Computed values

Q: What does RPBE//rev-vdW-DF2 give for an adlayer of CH on Mo(321) (1.11 nm² cell) (remark: the surface itself rearranges; at best metastable in rev-vdW-DF2)?
A: The average formation energy per adsorbate at a coverage of 11.7 nm⁻², relative to gas-phase CH₄ and H₂ is 1.07 eV.

Task: estimate the optB88-vdW//rev-vdW-DF2 result for SiH adlayer on Si-terminated TiSi₂ (C54) (111) (simulation cell of 1.36 nm² in the surface plane) (remark: not checked against measurements).
Answer: average formation energy per adsorbate at a coverage of 0.7 nm⁻², relative to gas-phase SiH₄ and H₂ 0.01 eV

Q: What does rev-vdW-DF2 give for HCOO on Ru(0001) (simulation cell of 1.02 nm² in the surface plane)?
A: The adsorbate formation energy, averaged over all adsorbates at 1.0/nm², with respect to H₂O(g), CH₄(g) and H₂(g) is 0.67 eV, the adsorbate formation energy, averaged over all adsorbates at 4.9/nm², with respect to H₂O(g), CH₄(g) and H₂(g) is 0.54 eV, the adsorbate formation energy, averaged over all adsorbates at 5.9/nm², with respect to H₂O(g), CH₄(g) and H₂(g) is 0.52 eV, the adsorbate formation energy, averaged over all adsorbates at 6.9/nm², with respect to H₂O(g), CH₄(g) and H₂(g) is 0.52 eV, the adsorbate formation energy, averaged over all adsorbates at 7.9/nm², with respect to H₂O(g), CH₄(g) and H₂(g) is 0.51 eV and the adsorbate formation energy, averaged over all adsorbates at 8.8/nm², with respect to H₂O(g), CH₄(g) and H₂(g) is 0.89 eV.

Task: estimate the optB88-vdW//rev-vdW-DF2 result for an adlayer of acac on Ni/Si-terminated NiSi(010) (axes b < a < c) (1.16 nm² cell, acac: acetylacetonate) (remark: not checked against measurements).
Answer: adsorbate formation energy, averaged over all adsorbates at 0.9/nm², with respect to CH₄(g), H₂O(g) and H₂(g) 2.39 eV, adsorbate formation energy, averaged over all adsorbates at 1.7/nm², with respect to CH₄(g), H₂O(g) and H₂(g) 2.49 eV, adsorbate formation energy, averaged over all adsorbates at 2.6/nm², with respect to CH₄(g), H₂O(g) and H₂(g) 3.07 eV, adsorbate formation energy, averaged over all adsorbates at 3.5/nm², with respect to CH₄(g), H₂O(g) and H₂(g) 3.64 eV and adsorbate formation energy, averaged over all adsorbates at 4.3/nm², with respect to CH₄(g), H₂O(g) and H₂(g) 4.01 eV

Q: What does RPBE//rev-vdW-DF2 give for an adlayer of atomic Cl on Rh(111) (1.01 nm² cell) (remark: a forced packing, past saturation)?
A: The mean formation energy per adsorbate at 12.9 per nm², against Cl₂(g) is -0.41 eV.

Q: What does rev-vdW-DF2 give for NH₂ on Ir(211) (simulation cell of 1.09 nm² in the surface plane) (remark: the surface itself rearranges; at best metastable in rev-vdW-DF2)?
A: The average formation energy per adsorbate at a coverage of 17.4 nm⁻², relative to gas-phase NH₃ and H₂ is 0.40 eV.